First-principles data

With r2SCAN-D4/SMD//B3LYP-D4, we obtain for the aqueous cleavage of the Si-Ge bond of SiH2F-GeH3 (a cluster model of SiGe) by F⁻ (3 further explicit waters, etchant at 1 mol/L, associative path) (remark: this method missed its lab check; no saddle was found, so a constrained structure stands in for it; in ωB97M-V/SMD it lies below a neighboring minimum, so is no barrier from that side) a Gibbs energy of the first transition state relative to the separated reactants (Si-F forms, 25 °C) of 28.9 kJ/mol. Calculations on Si-H bond breaking in SiF₃-H (etch species: HF₂⁻, solvent: water) (3 further explicit waters, etchant at 1 mol/L, associative path) with r2SCAN-D4/SMD//B3LYP-D4 (remark: this method missed its lab check; no saddle was found, so a constrained structure stands in for it; in ωB97M-V/SMD it lies below a neighboring minimum, so is no barrier from that side) yield a Gibbs energy of the first transition state relative to the separated reactants (Si-F forms, 25 °C) of 26.3 kJ/mol. With PBE0-D3(BJ)/SMD//B3LYP-D4, we obtain for the aqueous cleavage of the Si-N bond of Si(NH2)F2-NHSiH3 (a cluster model of silicon nitride) by H3PO4 (3 further explicit waters, etchant at 1 mol/L, associative path) (remark: this method missed its lab check; the vibrations don't confirm a saddle) a Gibbs energy of the first transition state relative to the separated reactants (Si-O forms, 25 °C) of 27.7 kJ/mol. Calculations on the oxidation of the Si–Ge linkage in the SiGe model compound SiH(GeH₃)(OH)–GeH₃ with AcOOH in H2O (3 further explicit waters, etchant at 1 mol/L, multistep oxidation) with LC-ωPBE-D3(BJ)/SMD//B3LYP-D4 (remark: this method missed its lab check; in ωB97M-V/SMD it lies below a neighboring minimum, so is no barrier from that side) yield a Gibbs energy of the first transition state relative to the separated reactants (Si-O forms and 2 H transfers, 25 °C) of 67.3 kJ/mol and a Gibbs energy of the second transition state relative to the separated reactants (2 H transfers, 25 °C) of 66.3 kJ/mol. With LC-ωPBE-D3(BJ)/SMD//B3LYP-D4, we obtain for the aqueous cleavage of the Si-Si bond of SiH2(OH)-SiH2CH3 (a cluster model of carbon-doped silicon) by HF (3 further explicit waters, etchant at 1 mol/L, associative path) (remark: this method missed its lab check; in ωB97M-V/SMD it lies below a neighboring minimum, so is no barrier from that side) a Gibbs energy of the first transition state relative to the separated reactants (Si-F forms and 2 H transfers, 25 °C) of 56.5 kJ/mol. With ωB97M-V/C-PCM//B3LYP-D4, we obtain for the aqueous cleavage of the Si-O bond of SiH(OSiH3)2-OSiH3 (a cluster model of hydrogen silsesquioxane) by F⁻ (3 further explicit waters, etchant at 1 mol/L, associative path) (remark: this method missed its lab check; in ωB97M-V/SMD it lies below a neighboring minimum, so is no barrier from that side) a Gibbs energy of the first transition state relative to the separated reactants (Si-F forms, 25 °C) of 35.8 kJ/mol. Calculations on the aqueous cleavage of the Ge-Ge bond of Ge(GeH3)(OH)2-GeH3 (a cluster model of germanium) by two HF (3 further explicit waters, etchant at 1 mol/L, its parts already together, associative path) with r2SCAN-D4/SMD//B3LYP-D4 (remark: this method missed its lab check; in ωB97M-V/SMD it lies below a neighboring minimum, so is no barrier from that side) yield a Gibbs energy of the first transition state relative to the separated reactants (Ge-F forms and 2 H transfers, 25 °C) of 39.4 kJ/mol. With PBE0-D3(BJ)/SMD//B3LYP-D4, we obtain for Si-H cleavage by H2O(l) in SiH(SiH₃)₂-H (cluster model for Si) (4 further explicit waters, in pure water, associative path) (remark: this method missed its lab check; in ωB97M-V/SMD it lies below a neighboring minimum, so is no barrier from that side) a Gibbs energy of the first transition state relative to the separated reactants (Si-O forms and 2 H transfers, 25 °C) of 107.9 kJ/mol. With r2SCAN-D4/SMD//B3LYP-D4, we obtain for the aqueous cleavage of the Si-Si bond of Si(SiH3)F2-SiH3 (a cluster model of silicon) by H2F3⁻ (3 further explicit waters, etchant at 1 mol/L, associative path) (remark: this method missed its lab check; no saddle was found, so a constrained structure stands in for it) a Gibbs energy of the first transition state relative to the separated reactants (Si-F forms and H transfer, 25 °C) of 27.5 kJ/mol and a Gibbs energy of the second transition state relative to the separated reactants (Si-Si breaks, 25 °C) of 58.7 kJ/mol. Calculations on the aqueous cleavage of the Si-N bond of SiF3-NHSiH3 (a cluster model of silicon nitride) by water (helped by acetic acid) (3 further explicit waters, etchant at 1 mol/L, associative path) with ωB97M-V/C-PCM//B3LYP-D4 (remark: this method missed its lab check; no saddle was found, so a constrained structure stands in for it) yield a Gibbs energy of the first transition state relative to the separated reactants (Si-O forms, 25 °C) of 32.3 kJ/mol and a Gibbs energy of the fourth transition state relative to the separated reactants (Si-N breaks, 25 °C) of 1.9 kJ/mol. With PBE0-D3(BJ)/SMD//B3LYP-D4, we obtain for the wet-etch step in which aqueous HF cleaves the Ge-H bond of SiGe (modeled as the cluster Ge(SiH₃)₂F-H) (3 further explicit waters, etchant at 1 mol/L, associative path) (remark: this method missed its lab check; in ωB97M-V/SMD it lies below a neighboring minimum, so is no barrier from that side) a Gibbs energy of the first transition state relative to the separated reactants (Ge-F forms and H transfer, 25 °C) of 35.2 kJ/mol. Calculations on the aqueous cleavage of the Ge-Si bond of Ge(OSiH3)2(SiH3)-SiH3 (a cluster model of SiGe under its native oxide) by F⁻ (3 further explicit waters, etchant at 1 mol/L, associative path) with ωB97M-V/SMD//B3LYP-D4 (remark: this method missed its lab check; no saddle was found, so a constrained structure stands in for it) yield a Gibbs energy of the first transition state relative to the separated reactants (Ge-F forms, 25 °C) of 43.7 kJ/mol. With ωB97M-V/C-PCM//B3LYP-D4, we obtain for the aqueous cleavage of the Si-O bond of Si(CH3)2(OH)-OSi(OH)3 (a cluster model of a low-k organosilicate) by water (helped by H3PO4) (3 further explicit waters, etchant at 1 mol/L, associative path) (remark: this method missed its lab check; in ωB97M-V/SMD it lies below a neighboring minimum, so is no barrier from that side) a Gibbs energy of the first transition state relative to the separated reactants (Si-O forms and H transfer, 25 °C) of 97.1 kJ/mol and a Gibbs energy of the second transition state relative to the separated reactants (Si-O breaks and H transfer, 25 °C) of 103.1 kJ/mol. With LC-ωPBE-D3(BJ)/SMD//B3LYP-D4, we obtain for oxidation by aqueous HO₂⁻ of the Ge–Ge bond in germanium modeled as a GeH(GeH₃)F–GeH₃ cluster (3 further explicit waters, etchant at 1 mol/L, multistep oxidation) (remark: this method missed its lab check; no saddle was found, so a constrained structure stands in for it; in ωB97M-V/SMD it lies below a neighboring minimum, so is no barrier from that side) a Gibbs energy of the first transition state relative to the separated reactants (Ge-O forms, 25 °C) of 16.4 kJ/mol. With PBE0-D3(BJ)/SMD//B3LYP-D4, we obtain for HO₂⁻-mediated Ge–H bond oxidation of the SiGe model cluster GeH(SiH₃)(OH)–H in aqueous solution (3 further explicit waters, etchant at 1 mol/L, multistep oxidation) (remark: this method missed its lab check; no saddle was found, so a constrained structure stands in for it) a Gibbs energy of the first transition state relative to the separated reactants (Ge-O forms, 25 °C) of 23.6 kJ/mol. Calculations on the aqueous reaction in which HO₂⁻ oxidizes the silicon–silicon bond of Si(OH)F-Si on an edge of the hydrogen-capped ten-silicon cage representing the silicon (100) face (3 further explicit waters, etchant at 1 mol/L, multistep oxidation) with ωB97M-V/C-PCM//B3LYP-D4 (remark: this method missed its lab check; no saddle was found, so a constrained structure stands in for it) yield a Gibbs energy of the first transition state relative to the separated reactants (Si-O forms, 25 °C) of 12.5 kJ/mol.